| formula | system | theory | remark | E_seg relative to the same defect in bulk TiSi2 (negative = bound) [eV] |
|---|---|---|---|---|
| diffusion of the interstitial H along the (101) twin boundary in C54 TiSi2 | with a the shortest axis and c the longest | RPBE | not checked against measurements | 0.06 |